Simulation summary

* amorphous SiO2 with 4.1 OH per nm², etch step (*O)2Si(OH)2 + HF(g) → (*O)SiF(OH)2 + *OH (HF breaking the Si-O back bond), at a site where one Si atom starts bonded to O at 1.60, O at 1.63, O at 1.64, O at 1.64 Å, 1.45 nm² cell: r²SCAN+rVV10 (remark: this method missed its lab check on barriers; one patch of a glass that a learned potential made; one site of one small amorphous model; the surface is metastable, as it has a lower form) intrinsic activation energy (relative to the adsorbed reactant) 1.13 eV, activation energy of the reverse reaction 0.93 eV
* β-Si3N4(0001) with NH2 and NH coverages of 6.0 and 6.0 nm⁻², etch step (*N)2(*NH)SiF + HF(g) → (*N)2SiF2···*NH2 (HF adding across the Si-N back bond (to *NH); biaxially strained by -4%), lateral cell size: 1.38 nm²: r²SCAN+rVV10 (remark: this method missed its lab check on barriers; a lower path may exist) energy barrier from the adsorbed reactants to the transition state 1.71 eV
* MgSiO3 (amorphous), reaction Mg-O + NH3 → Mg-NH2 + H-O of one molecule with one Mg-O bond, at a representative 2.19 Å Mg–O bond, with the attacked Mg coordinated by 6 O, and the leaving O by 1 Si and 3 Mg at 90°, 90° and 99° to that bond: r²SCAN on r²SCAN+rVV10 geometries (remark: barely checked against measurements; a learned potential made the glass; other bonds change too; probably about 0.2 eV too low, to judge by coupled cluster on molecules; the search is unsure in glasses with a metal; includes the molecule's move from another atom, where it may react more easily; leaves out any barrier to the bond's final parting; a higher saddle may lie on the way) reaction barrier measured from the molecule's most stable state beside the bond 2.91 eV
* ZrF4 (β polymorph), (-111) surface, ligand transfer F* + B(CH3)3 → CH3* + BF(CH3)2, which hands CH3 to a top Zr atom (originally bonded to 6 F), in-plane supercell area: 1.80 nm2: RPBE//r²SCAN+rVV10 (remark: r2SCAN+rVV10 missed its lab check on barriers; a lower path may exist) intrinsic activation energy (relative to the adsorbed reactant) 1.27 eV, transition state energy with respect to the separated reactants 1.53 eV, activation energy of the reverse reaction, measured from the adsorbed products 0.20 eV, effective barrier including desorption, defined as the largest rise from any state to a later state 1.53 eV
* Ge(111), with one H on each top Ge atom, etch step (*Ge)3GeBr + HBr(g) → (*Ge)2GeBr2 + *GeH (HBr breaking the Ge-Ge back bond), 1.25 nm² cell: RPBE//r²SCAN+rVV10 (remark: r2SCAN+rVV10 missed its lab check on barriers) energy barrier from the adsorbed reactants to the transition state 2.21 eV, TS energy relative to isolated reactants 2.22 eV, reverse barrier height 1.15 eV
* (0001) surface of α-Al2O3, hydroxylated with 15.3 bridging OH per nm², reaction O-H* + GeCl4 → O-GeCl3* + HCl (first ligand exchange), computational cell spanning 1.37 nm^2: r²SCAN+rVV10 (remark: this method missed its lab check on barriers) E_a (from the adsorbed state) 0.57 eV, TS energy relative to isolated reactants 0.07 eV, overall barrier for reaction and desorption, taken as the largest uphill energy difference from any earlier to any later state 0.60 eV
* bare rutile GeO2(110), etch step PF3(g) → F (on 1 Ge) + PF2 (on 1 O) (PF3 breaking its P-F bond), 1.07 nm² cell: r²SCAN+rVV10 (remark: not checked against measurements; sensitive to the slab's thickness) energy barrier from the adsorbed reactants to the transition state 0.77 eV, TS energy relative to isolated reactants -0.06 eV, reverse barrier height 1.45 eV, overall reaction barrier, taken as the greatest climb from any state to one after it 0.77 eV
* GaSb(110) at zero adsorbate coverage, etch step (*Sb)2(*SbH)GaCl → the surface without it + GaCl(g) (GaCl leaving; once the site has reacted with 1 HCl), in-plane supercell area: 1.58 nm2: r²SCAN+rVV10 (remark: not checked against measurements; it's only for a move to another site; the saddle may be that of another motion) activation barrier 1.95 eV, activation energy of the reverse reaction, measured from the adsorbed products 0.88 eV, effective barrier including desorption, defined as the largest rise from any state to a later state 2.18 eV
* Si(100)-(2×1), with one H on each dimer atom, etch step (*Si)2(*SiH)Si• + COF2(g) → (*Si)2(*SiH)SiF + COF(g) (the dangling bond taking F from COF2), 1.18 nm² cell: HSE06-D3(BJ)//r²SCAN+rVV10 (remark: this method missed its lab check on barriers; semilocal DFT tends to lower or remove radicals' barriers) energy barrier from the adsorbed reactants to the transition state 1.36 eV, TS energy relative to isolated reactants 1.14 eV, activation energy of the reverse reaction starting from the adsorbed products 1.70 eV, overall reaction barrier, taken as the greatest climb from any state to a later one on the energy profile including desorption 1.36 eV
* diamond(001)-2×1, otherwise covered with H, reaction H(g) + SiH2Cl* → SiH2* + HCl(g) (abstraction by a radical) at a surface C atom, adjacent C-H group, surface supercell of 1.01 nm²: RPBE//r²SCAN+rVV10 (remark: r2SCAN+rVV10 missed its lab check on barriers) activation barrier from the adsorbed state 0.34 eV, E_TS relative to separated reactants 0.43 eV, reverse reaction barrier relative to the adsorbed product state 0.42 eV, energetic span of the reaction path, desorption included (largest rise from any state to a later one) 0.43 eV
* GaN(0001) with F at three quarters of a monolayer relative to the top Ga layer, ligand transfer F* + SiCl2(CH3)2 → Cl* + SiFCl(CH3)2, which hands Cl to a top Ga atom (originally bonded to 3 N and 3 F), in-plane supercell area: 1.40 nm2: ωB97M-V//r²SCAN+rVV10 (remark: r2SCAN+rVV10 missed its lab check on barriers; a higher saddle may lie on the way; other bonds change too; the polar slab has an unscreened field) intrinsic activation energy (relative to the adsorbed reactant) 0.34 eV, transition state energy with respect to the separated reactants -1.03 eV, activation energy of the reverse reaction, measured from the adsorbed products 1.17 eV, effective barrier including desorption, defined as the largest rise from any state to a later state 1.38 eV
* Si0.5Ge0.5(100)-(2×1), with one Cl on each dimer atom, etch step (*Ge)SiCl3 + Cl(g) → *Ge• + SiCl4(g) (Cl• breaking the last Si-Ge back bond, from the Si side; once the site has reacted with 2 Cl2), at a site where one Si atom starts bonded to Cl at 2.07, Cl at 2.07, Cl at 2.09, Cl at 2.68, Ge at 2.55 Å, 1.22 nm² cell: HSE06-D3(BJ)//r²SCAN+rVV10 with a ωB97M-V cluster correction (remark: r2SCAN+rVV10 missed its lab check on barriers; includes the strain of a crowded layer; one random arrangement of the alloy; semilocal DFT tends to lower or remove radicals' barriers) intrinsic activation energy (relative to the adsorbed reactant) 0.72 eV
* H-covered 4H-SiC(000-1) with bilayer steps, apart from the reacting sites, reaction SiF4(g) → SiF3* + F* (dissociative adsorption; SiF3 goes to the Si atom and F to the C atom) at an atom of a step's edge and the lower terrace's nearest (bare Si and bare C), 2.62 nm² simulation cell: HSE06-D3(BJ)//r²SCAN+rVV10 (remark: r2SCAN+rVV10 missed its lab check on barriers; a barrierless path may exist; a lower path may exist) activation barrier from the adsorbed state 1.11 eV, E_TS relative to separated reactants 0.74 eV, activation energy of the reverse reaction 1.59 eV, effective energy barrier (largest climb from any state to any later state on the path) 1.11 eV
* α-AlF3(01-12) carrying one AlF3 adspecies, ligand transfer F* + HI → I* + HF, which hands I to the added Al atom (originally bonded to 5 F), in-plane supercell area: 1.92 nm2: RPBE//r²SCAN+rVV10 (remark: r2SCAN+rVV10 missed its lab check on barriers; the barrier may be largely the molecule's release from another site) intrinsic activation energy (relative to the adsorbed reactant) 1.12 eV, transition state energy with respect to the separated reactants 1.01 eV, activation energy of the reverse reaction, measured from the adsorbed products 0.73 eV